First-principles data

compound	symmetry	system	theory	remark	result	experiment
orthorhombic ordered W0.75Mo0.25O3	Pmm2, no. 25	-	DFT (r2SCAN)	-	lowest zone-center optical phonon frequency (negative if imaginary) -221.2 1/cm	-
tetragonal TlGaSSe	P4/mmm, no. 123	-	DFT-PBE	-	lowest zone-center optical phonon frequency (negative if imaginary) -121.5 1/cm	-
L10 NiPt	P4/mmm, no. 123	-	SevenNet-l3i5 (machine-learned potential)	-	lowest zone-center optical phonon frequency (negative if imaginary) 180.3 1/cm	-
VTaCSi	R3m	-	SevenNet-l3i5 (machine-learned potential)	-	lowest zone-center optical phonon frequency (negative if imaginary) 144.7 1/cm	-
cubic Na3SbSe4	I-43m, no. 217	-	DFT (LDA)	-	lowest zone-center optical phonon frequency (negative if imaginary) 59.27 1/cm	-
trigonal ordered CdSe0.25Te0.75	P3m1, no. 156	+1% biaxial strain in the (0001) plane	bond-order (force field)	-	lowest zone-center optical phonon frequency (negative if imaginary) 34.18 1/cm	-
monoclinic HfPtS4	P2/m, no. 10	-4.5% uniaxial strain along [001], other dimensions held	PBE+D3(BJ)	-	lowest zone-center optical phonon frequency (negative if imaginary) -83.49 1/cm	-
hexagonal ordered In0.5Ga0.5S	P63mc, no. 186	-	PBE+D3(BJ)	-	lowest zone-center optical phonon frequency (negative if imaginary) 21.75 1/cm	-
Ti4S3Se4Te	P3m1	-	GFN1-xTB (tight binding)	doubtful: it relaxed to a cell whose proportions differ from the given one's by over 8%	lowest zone-center optical phonon frequency (negative if imaginary) -29.71 1/cm	-
tetragonal ordered Sn0.5Si0.5C	P-4m2, no. 115	-	DFT (LDA)	-	lowest zone-center optical phonon frequency (negative if imaginary) 236.8 1/cm	-
TaSe2	-	two-dimensional structure	DFT (LDA)	-	lowest zone-center optical phonon frequency (negative if imaginary) 155.3 1/cm	-
MgZr2P3Cl	P4/mmm	-	MACE-MPA-0 (machine-learned potential)	-	lowest zone-center optical phonon frequency (negative if imaginary) 57.20 1/cm	-
hexagonal CoSe	P63/mmc, no. 194	-2.4% uniaxial strain along [0001]	DFT (r2SCAN)	-	lowest zone-center optical phonon frequency (negative if imaginary) 93.39 1/cm	-
tetragonal GeBi2Te4	I-4m2, no. 119	-	MACE-MPA-0 (machine-learned potential)	-	lowest zone-center optical phonon frequency (negative if imaginary) -89.48 1/cm	-
monoclinic ordered GaTe0.5Se0.25S0.25	Cm, no. 8	-	PET-OMAD-S (machine-learned potential)	-	lowest zone-center optical phonon frequency (negative if imaginary) -46.37 1/cm	-
GaAl5N6	R3	on the lattice of InAl5N6	DFT-PBEsol	-	lowest zone-center optical phonon frequency (negative if imaginary) 198.8 1/cm; ⟨ε∞⟩ 4.880; n∞ (orientational average) 2.209; linear birefringence (e-ray index minus o-ray index) 0.046	-
cubic VCoSi	F-43m, no. 216	-2% biaxial strain in the (001) plane	DFT-PBEsol	-	lowest zone-center optical phonon frequency (negative if imaginary) 303.1 1/cm	-
orthorhombic ordered Sn0.5Ge0.5O2	Cmmm, no. 65	-0.75% uniaxial strain along [010]	PET-MAD-S 1.6 (machine-learned potential)	-	lowest zone-center optical phonon frequency (negative if imaginary) 134.8 1/cm	-
LaSc2S4Br	P4/mmm	-	DFT-PBE	-	lowest zone-center optical phonon frequency (negative if imaginary) 14.71 1/cm	-
Al3Te2S	P-3m1	-	SevenNet-l3i5 (machine-learned potential)	-	lowest zone-center optical phonon frequency (negative if imaginary) 72.25 1/cm	-
layered hexagonal AlN	-	-	DFT-PBE	-	lowest zone-center optical phonon frequency (negative if imaginary) 204.0 1/cm; ⟨ε∞⟩ 4.673; n∞ (orientational average) 2.162; linear birefringence (e-ray index minus o-ray index) 0.112	AlN (P63mc): electronic permittivity 4.6; AlN (wurtzite, P63mc): refractive index 2.15 (300 K, infrared)
hexagonal La5In3	P63/mcm, no. 193	-	PBE+D3(BJ)	doubtful: it relaxed to a cell whose proportions differ from the given one's by over 8%	lowest zone-center optical phonon frequency (negative if imaginary) -95.01 1/cm	-
rhombohedral ordered CoGe0.25Si0.75	R3, no. 146	-	DFT-PBEsol	-	lowest zone-center optical phonon frequency (negative if imaginary) 184.8 1/cm	-
tetragonal YVCu2Si4	P4mm, no. 99	-	PET-MAD-S 1.6 (machine-learned potential)	-	lowest zone-center optical phonon frequency (negative if imaginary) 133.6 1/cm	-